Calculated properties

Within GGA-PBEsol, ordered ZnS₀.₅Se₀.₅ (space group P3m1) (-4.5% biaxial strain in the (0001) plane) is found to have a hole mass (harmonic mean over directions) of 0.353 m_e, an energy relative to the unstrained cell of 41.03 meV/atom and a mean in-plane stress, positive in tension of -7.214 GPa.
zirconium chloride (ZrCl₄) (space group P2/c) was studied in optB88-vdW (remark: doubtful), where its hole mass (harmonic mean over directions) equals 1.553 m_e.
Within mBJ, Lu₂ScAlO₆ (space group P4/mmm) (remark: doubtful) is found to have a hole mass (harmonic mean over directions) of 1.276 m_e.
Within GGA-PBEsol, GaAl₄BN₆ (space group P3m1) is found to have a hole mass (harmonic mean over directions) of 0.836 m_e.
ordered Ga₀.₈In₀.₂N (space group R3̄m) was studied in GGA-PBEsol (remark: doubtful), where its hole mass (harmonic mean over directions) equals 0.629 m_e.
Within r²SCAN, silicon(IV) oxide (SiO₂) (space group P6₂22) (-0.75% uniaxial strain along [1-100]) (remark: doubtful) is found to have a hole mass (harmonic mean over directions) of 2.710 m_e.
Within WC, monoclinic zirconium(IV) oxide (space group P2₁/c) (-1.5% biaxial strain in the (010) plane) is found to have a hole mass (harmonic mean over directions) of 1.391 m_e.
Zn₃P₂O₈ (space group C2/c) (-1.2% uniaxial strain along [001]) was studied in GGA-PBE (remark: doubtful), where its hole mass (harmonic mean over directions) equals 3.402 m_e.
Rb2NaSbCl6 (space group Fm-3m) was studied in GGA-PBEsol, where its hole mass (harmonic mean over directions) equals 2.066 m_e.
Within GGA-PBEsol, ordered Sc₀.₆In₀.₄N (space group I4/mmm) is found to have a hole mass (harmonic mean over directions) of 0.526 m_e.
ZrGeO4 (space group Cmmm) was studied in SCAN, where its hole mass (harmonic mean over directions) equals 1.689 m_e.
Within GGA-PBEsol, BaSrHf2O6 (space group P4/mmm) (+2.4% uniaxial strain along [001]) (remark: doubtful) is found to have a hole mass (harmonic mean over directions) of 1.216 m_e.
ordered Sn₀.₃₇₅Si₀.₆₂₅ (space group P4̄3m) was studied in GGA-PBE, where its hole mass (harmonic mean over directions) equals 0.153 m_e.
Within PBE+D3(BJ), a sheet of MgBr2 is found to have a hole mass (harmonic mean over directions) of 1.339 m_e.
Within PBE+D3(BJ), ordered W₀.₅Mo₀.₅S₂ (space group P6̄m2) (at 1.5 GPa) is found to have a hole mass (harmonic mean over directions) of 0.623 m_e.
Hf₂ZrTiO₈ (space group C222) was studied in r²SCAN+D3(BJ) (remark: doubtful), where its hole mass (harmonic mean over directions) equals 2.840 m_e.
CaSrTi₂O₆ (space group P4/mmm) was studied in GGA-PBEsol (remark: doubtful), where its hole mass (harmonic mean over directions) equals 1.121 m_e.
A free-standing 2D crystal of ordered Hf₀.₅Zr₀.₅Se₂ (+2.4% uniaxial strain in its plane, at right angles to a shortest lattice vector) was studied in GGA-PBE, where its hole mass (harmonic mean over directions) equals 0.166 m_e.
InGa₂AlO₆ (space group Cm) (+1% uniaxial strain along [010]) was studied in LDA, where its hole mass (harmonic mean over directions) equals 2.901 m_e.
Within mBJ, Ge₂ZrHfO₆ (space group Pmm2) (remark: doubtful) is found to have a hole mass (harmonic mean over directions) of 0.833 m_e.
alpha-PbF2 (space group Pnma) (+0.5% biaxial strain in the (010) plane) was studied in GGA-PBE (remark: doubtful), where its hole mass (harmonic mean over directions) equals 1.691 m_e.
Within LDA, Li₄AgCl₅ (space group R3̄m) is found to have a hole mass (harmonic mean over directions) of 2.286 m_e.
Na2ZnSiO4 (space group C2221) was studied in LAK (remark: doubtful), where its hole mass (harmonic mean over directions) equals 2.971 m_e.
Within r²SCAN, Cu₃VSe₂S₂ (space group Cmm2) (+1.2% biaxial strain in the (010) plane) is found to have a hole mass (harmonic mean over directions) of 0.655 m_e, an energy relative to the unstrained cell of 1.343 meV/atom and a mean in-plane stress, positive in tension of 0.998 GPa.
Within GGA-PBE, Ca₂AsCl (space group P3m1) (remark: doubtful) is found to have a hole mass (harmonic mean over directions) of 1.020 m_e.
Within LDA, Ce₃SnO₈ (space group C2/m) (remark: doubtful) is found to have a hole mass (harmonic mean over directions) of 2.318 m_e.
Within rev-vdW-DF2, Ge₄SSeTe₂ (space group Cm) is found to have a hole mass (harmonic mean over directions) of 0.309 m_e and an energy relative to the Pm order with 33% unlike pairs of 1.831 meV/atom.
B₂NP (space group P6̄m2) was studied in optB86b-vdW, where its hole mass (harmonic mean over directions) equals 0.118 m_e.
CdPbSSe (space group P3m1) (on the lattice of CdHgSSe) was studied in GGA-PBE, where its hole mass (harmonic mean over directions) equals 0.632 m_e.
Sr₃MgPtO₆ (space group R3̄c) (+0.8% uniaxial strain along [1-100]) was studied in revPBE (remark: doubtful: the differences between the cells may be largely numerical noise or rounding), where its hole mass (harmonic mean over directions) equals 1.769 m_e.
InGaAl2Sb4 (space group P-4m2) (-1% uniaxial strain along [110]) was studied in PBE+D3(BJ) (remark: doubtful: the gap is so narrow that the bands may be inverted), where its hole mass (harmonic mean over directions) equals 0.057 m_e.
InGaSe2 (space group P3m1) (+3% uniaxial strain along [11-20]) was studied in r²SCAN+rVV10, where its hole mass (harmonic mean over directions) equals 0.179 m_e.